PET-OMat-S (machine-learned potential) predicts that LaYTa₂S₈ [Cm] (remark: without LO-TO splitting) has a maximum zone-center phonon frequency (no LO-TO splitting) of 437 1/cm.